Simulation summary

amorphous InGaZnO4 (a-InGaZnO4), O atom (bonded to 1 In, 1 Ga and 1 Zn; 3.49 Å from the defect) at an O vacancy holding one H (charge +1; as H on metal; the missing O was bonded to 1 Ga and 2 Zn; nearest metals Zn at 1.8 Å, Zn at 2.6 Å, Ga at 3.5 Å, Zn at 3.6 Å and Zn at 3.6 Å); LAK on r²SCAN geometries (remark: such values missed their lab check; a learned potential made the glass; includes a lasting rearrangement of the glass); oxygen-17 quadrupolar coupling C_Q 4.61 MHz
amorphous Ga2O3 (a-Ga2O3), O atom (bonded to 3 Ga at 1.92 to 1.94 Å), pristine, quenched model 1; LAK on r²SCAN geometries (remark: such values missed their lab check; a learned potential made the glass); oxygen-17 quadrupolar coupling C_Q 5.53 MHz
amorphous In2O3 (a-In2O3), O atom (bonded to 4 In; 3.69 Å from the defect) at an O vacancy (charge 0; the missing O was bonded to 3 In; nearest metals In at 1.5 Å, In at 1.8 Å, In at 3.0 Å, In at 3.6 Å and In at 3.7 Å); HSE06 on r²SCAN geometries (remark: such values missed their lab check; a learned potential made the glass; the sign means little, as η is near 1); oxygen-17 quadrupolar coupling C_Q 3.37 MHz
amorphous indium gallium zinc oxide with an atomic ratio of In:Ga:Zn = 1:1:2, O atom (bonded to 1 Ga and 2 Zn; 2.64 Å from the defect) at an O vacancy holding two H (charge 0; as two H on metals; the missing O was bonded to 3 In and 1 Zn; nearest metals In at 2.1 Å, Zn at 2.3 Å, In at 2.5 Å, In at 2.6 Å and Zn at 3.4 Å); r2SCAN (remark: such values missed their lab check; a learned potential made the glass; includes a lasting rearrangement of the glass; the sign means little, as η is near 1); oxygen-17 quadrupolar coupling C_Q -3.08 MHz; asymmetry parameter η of the electric field gradient tensor 0.99